First-principles data

1. potassium sodium lanthanum bromide (K2NaLaBr6) (space group No. 14): r²SCAN+rVV10 main component Vzz of the EFG tensor at K -0.81 ×10²¹ V/m², potassium electric field gradient (EFG) asymmetry parameter 0.61, magnitude of CQ(K) 1.18 MHz, max. NQR freq. (K) 0.624 MHz, main component Vzz of the EFG tensor at Na 0.157 ×10²¹ V/m², sodium electric field gradient (EFG) asymmetry parameter 0.44
2. Zr6CrAs2 (space group P-62m): DFT-r2SCAN formation energy per atom -0.6 eV per atom
3. AgTeSe (space group No. 1): r²SCAN + SOC r2SCAN gap with SOC 0.36 eV
4. CaNiIn5 intermetallic (space group No. 123): DFT-r2SCAN L* 87, a* 0.00, b* (CIELAB color) -1, colour coordinate C* (CIELAB) 1
5. YSiBO5 (space group P31): DFT-r2SCAN in-plane (ab) hole effective mass 34 m_e, mh* (∥ c) 0.97 m_e
6. MgRh2Sb (space group Fm-3m): DFT-r2SCAN atomic volume 16 A^3/atom
7. Rb3AmV2O8 (space group P-3m1): DFT-r2SCAN hole effective density of states (Nv) at 300 K 1.1e+21 cm⁻³, E(VB) − E(VB−1) in the spin channel of the valence-band maximum 0.00 eV, energy spacing ΔE between the α- and β-spin valence-band tops 2.20 eV
8. thorium iron hydride (ThFeH6) (space group No. 166): r²SCAN shifted to the HSE06 gap n(E ⊥ c) at 589 nm 2.73, RI at 589 nm (along c) 2.79
9. Y4SnAsSe2 (space group No. 10): r²SCAN+rVV10 PDOS(EF) of yttrium 4d orbitals per eV per atom of Y 0.37, PDOS(EF) of tin 5s orbitals per eV per atom of Sn 0.002, PDOS(EF) of tin 5p orbitals per eV per atom of Sn 0.15, PDOS(EF) of arsenic 4s orbitals per eV per atom of As 0.002, PDOS(EF) of arsenic 4p orbitals per eV per atom of As 0.058, PDOS(EF) of selenium 4p orbitals per eV per atom of Se 0.053
10. Ag4AuBi intermetallic (space group No. 51): DFT-r2SCAN unscreened Drude plasma energy 5.19 eV, minimum unscreened ħω_p over polarizations 4.61 eV, plasmonic quality factor −ε1/ε2 at 633 nm 0.74, opaque-surface solar absorptance α_sol 27 %, daylight transmission at 10 nm thickness 22 %, hyperbolic window width 0.00 eV
11. yttrium indium aluminum oxide (Y4InAlO) (space group No. 63): DFT-r2SCAN reflectance (λ = 450 nm) 45 %, reflectance (λ = 550 nm) 44 %, reflectance (λ = 633 nm) 53 %, reflectance (λ = 650 nm) 53 %
12. Sc6FeS2 (space group P-62m): DFT-r2SCAN formation energy per atom -0.8 eV per atom
13. BaAg2Sn2 intermetallic (space group No. 12): DFT-r2SCAN imaginary part of the dielectric constant due to interband transitions at 0.5 eV 17, imaginary part of the dielectric constant due to interband transitions at 0.75 eV 10, imaginary part of the dielectric constant due to interband transitions at 1 eV 10, imaginary part of the dielectric constant due to interband transitions at 1.25 eV 8.1, imaginary part of the dielectric constant due to interband transitions at 1.5 eV 7.9, imaginary part of the dielectric constant due to interband transitions at 2 eV 13
14. Cr2MnIr9 intermetallic (space group No. 2), 193Ir Mössbauer spectrum: DFT-r2SCAN mean isomer shift δ with respect to metallic iridium 0.43 mm/s
15. bismuth platinum iridium oxide (Bi2PtIrO8) (space group No. 10): DFT-r2SCAN Ir 5d orbital occupancy per atom 6.4, centroid of the occupied Ir 5d PDOS (EF = 0) -4.19 eV, O 2p orbital occupancy per atom 4.9, centroid of the occupied O 2p PDOS (EF = 0) -3.97 eV
16. Rb2BiNpSe4 (space group P2/m): r²SCAN+rVV10 nearest-neighbour bond length d(Np–Se) 2.96 Å, nearest-neighbour bond length d(Bi–Se) 2.97 Å, nearest-neighbour bond length d(Rb–Se) 3.41 Å
17. NbV4W5 (space group P4/mmm): DFT-r2SCAN mean imaginary part of the interband dielectric function from 800 to 2500 nm 29
18. BaHgSn intermetallic (space group No. 194): DFT-r2SCAN average Ba Bader charge 1.33 e, average Hg Bader charge -0.67 e, average Sn Bader charge -0.66 e
19. manganese titanium sulfide (MnTi6S12) (space group No. 12): DFT-r2SCAN formation energy per atom -1.5 eV per atom
20. Zr4CoRh intermetallic (space group No. 97): DFT-r2SCAN theoretical bandgap 0.0 eV
21. NaYCoWO6 (space group No. 4): r²SCAN+U main component Vzz of the EFG tensor at Co 9.88 ×10²¹ V/m², cobalt electric field gradient (EFG) asymmetry parameter 0.23, magnitude of CQ(Co) 100 MHz, max. NQR freq. (Co) 21.4 MHz, main component Vzz of the EFG tensor at W 7.36 ×10²¹ V/m², tungsten electric field gradient (EFG) asymmetry parameter 0.70
22. RbNaTl4 intermetallic (space group No. 191): DFT-r2SCAN atomic volume 34 A^3/atom
23. YSc2Ga2 intermetallic (space group No. 127): DFT-r2SCAN Ga 4p orbital occupancy per atom 2.5, centroid of the occupied Ga 4p PDOS (EF = 0) -1.81 eV
24. Mg2In2Te5 (space group P-3m1): r²SCAN+rVV10 centre of gravity of the occupied Te 5p states with respect to the top of the valence band -2.19 eV